Calculated properties

* KMg2BiSe (space group P2_1/c, No. 14): r2SCAN+rVV10 volumetric mass density 4.12 g/cm³, energy relative to competing phases 35 meV/atom, cohesive energy of the solid 2.89 eV atom⁻¹
* LiCu2InS4 (space group I-4): r2SCAN+rVV10, from the optical spectrum free-carrier plasma frequency ωp 2.88 eV
* monoclinic BaCO3: HSE06 total magnetic moment per atom 0.00 μB per atom
* RhVO4 (space group P4_3, No. 78): HSE06 calculated minimum direct energy gap 2.07 eV, volumetric mass density 5.80 g/cm³, energy relative to competing phases 71 meV/atom
* PtSi3P4 (space group I-42m): r2SCAN atomic volume 18.2 Å^3/atom
* Al2TiSn3Ta2O16 (space group P2): r2SCAN total magnetic moment per atom 0.00 μB per atom
* CuBe2AlS4 (space group I-4, No. 82), temperature: 300, grain: 20, mass of: Cu, mass: 6.9: Boltzmann equation in r2SCAN, with Cu's mass set to 6.9 average lattice thermal conductivity at 300 K for a grain size of 20 nm (BTE, r2SCAN, atomic mass of one element modified) 8.35 W/(m·K)
* La2ScCu3Sb4 (space group I-42d): r2SCAN formation enthalpy -0.81 eV atom⁻¹
* Al5O3N3 (space group Pmm2, No. 25): r2SCAN lattice thermal conductivity along the a axis at 300 K from the Boltzmann transport equation with r2SCAN 142.96 W/(m·K), b-axis κl at T = 300 K obtained by solving the BTE with the r²SCAN functional 36.08 W/(m·K), c-axis κ_lat at 300 K from first-principles Boltzmann transport (r²SCAN) 64.33 W/(m·K), mean free path above which phonons carry half of the heat at 300 K (Boltzmann transport, r²SCAN) 120.6 nm, κL (avg., isotopically pure, 300 K, r2SCAN-BTE) 81.36 W/(m·K), four-phonon scattering rate of heat-carrying phonons normalized to their total rate at 300 K (Boltzmann equation, r2SCAN functional) 5.1 %
* Al2CS (space group P-3m1), temperature: 300: Boltzmann equation in r2SCAN+rVV10 κl,avg (300 K, phonon BTE, r2SCAN) 74.16 W/(m·K), minimum over directions of the lattice thermal conductivity (LTC) at 300 K using r²SCAN with a dispersion correction 3.79 W/(m·K), ratio of maximum to minimum directional lattice thermal conductivity at 300 K from the Boltzmann transport equation with the r2SCAN functional 28.83, mean phonon Γ/ω (r2SCAN+vdW, 300 K) 0.5 %, fractional contribution of intermode tunnelling to κph at T = 300 K from the phonon Boltzmann equation in r2SCAN 0.11 %
* (331)-oriented RuRhAl2 surface (space group Fm-3m, No. 225): PBEsol WF 4.73 eV
* In6SnO7(OH)7 (space group P1, No. 1): r2SCAN volumetric mass density 6.08 g/cm³, energy relative to competing phases 30 meV/atom, cohesive energy of the solid 4.16 eV atom⁻¹, D(EF) 0.04 per eV per atom
* KGeB3 (space group Pnnm), temperature: 300: Boltzmann equation in PET-MAD, on a structure that the potential relaxed and DFT didn't MLIP-BTE fraction of phonon thermal conductivity arising from intermode tunneling at 300 K 1.51 %, τ_4ph⁻¹/τ_tot⁻¹ for heat-carrying phonons at T = 300 K (machine-learned potential, Boltzmann equation) 2.4 %, phonon MFP at 50% of cumulative κL at 300 K from the Boltzmann transport equation with an MLIP 92.0 nm, lattice thermal conductivity κa at 300 K (Boltzmann transport, ML potential) 9.93 W/(m·K), MLIP-BTE κl ∥ b at 300 K 10.32 W/(m·K), lattice contribution to the c-axis thermal conductivity at 300 K from Boltzmann transport theory with a machine learning potential (MLP) 12.24 W/(m·K)
* Ni3B7O13I (space group R3c), temperature: 300: Boltzmann equation in r2SCAN+U mean relative phonon linewidth at 300 K (r2SCAN+U) 0.9 %, coherence fraction κC/κL at 300 K (r2SCAN+U, BTE) 9.27 %
* HfPtSn (space group F-43m, No. 216): Meep, on r2SCAN with the gap of HSE06 wire-grid PER at 365 nm 50.5 dB, WGP transmission T (λ = 365 nm) 56 %
* Po3Se4 (space group C2/c, No. 15): r2SCAN+rVV10 volumetric mass density 7.74 g/cm³, energy relative to competing phases 68 meV/atom, cohesive energy of the solid 2.59 eV atom⁻¹, D(EF) 0.41 per eV per atom
* MoO2F2 (space group R32, No. 155): r2SCAN volumetric mass density 3.25 g/cm³, energy relative to competing phases 31 meV/atom, cohesive energy of the solid 5.01 eV atom⁻¹; vs observed: MoO2F2 (phase not stated): density 3.494 g/cm³ (298 K)
* LiAl2Ti2NbO10 (space group Amm2, No. 38): r2SCAN elastic shear modulus 73 GPa, Young's modulus E 189 GPa
* In2Te4S (space group P-1, No. 2): r2SCAN+rVV10 calculated band gap Eg 0.98 eV
* InNbO3 (space group Fd-3m, No. 227): r2SCAN formation enthalpy -2.28 eV atom⁻¹
* AlTiTaO6 (space group P4_2nm, No. 102): r2SCAN+U formation enthalpy -3.28 eV atom⁻¹
* ZrMoC2 (space group R3m, No. 160): r2SCAN formation enthalpy -0.47 eV atom⁻¹
* Rb2LiSb (space group P6_3/mmc, No. 194), temperature: 600, bands: hse06, carriers: holes, doping: 19: AMSET without the carriers' screening of phonons (r2SCAN's bands fitted to HSE06's, without spin-orbit coupling) AMSET hole drift mobility at T = 600 K 3 cm²/(V s), second-best-axis μp at 600 K computed with AMSET 4 cm²/(V s), relative contribution of polar optical phonons to hole scattering in the pure crystal at 600 K 95 %, Fröhlich scattering rate for holes in the pristine material at 600 K 388.3 per ps, AMSET carrier mobility at a p-type doping level of 10¹⁹ cm⁻³ and T = 600 K 3 cm²/(V s), p-type conductivity at p = 10¹⁹ cm⁻³ and 600 K (AMSET) 4 S/cm
* Ni4GeTe2 (space group R-3m, No. 166): PBEsol atomic volume 16.7 Å^3/atom
* Cu2Nb4O11 (space group Cc, No. 9): r2SCAN+U atomic volume 12.4 Å^3/atom
* Ac2Si2O7 (space group P21/c): r2SCAN atomic volume 14.1 Å^3/atom
* RbHf6(CN2)2F21 (space group C2/m, No. 12): r2SCANh atomic volume 16.2 Å^3/atom
* Ca2Pd6Al (space group Fm-3m, No. 225): phonons alone in r2SCAN, at 300 K mean free path of conduction electrons at 300 K with the r2SCAN meta-GGA 25.7 nm
* (112)-oriented InBi surface (space group P4/mmm, No. 123): r2SCAN surface energy per unit area 0.15 J/m²
* BaSrMn2O6 (space group Fm-3m): r2SCAN+U total magnetic moment per atom 0.00 μB per atom
* ZnGa2SnN4 (space group P-42m, No. 111), temperature: 300, grain: 20: Boltzmann equation in PET-MAD, on a structure that the potential relaxed and DFT didn't κl,avg (grain size 20 nm, 300 K, MLIP-BTE) 11.05 W/(m·K)
* MgZn3O4 (space group Pmn21): r2SCAN elastic shear modulus 44 GPa, Young's modulus E 119 GPa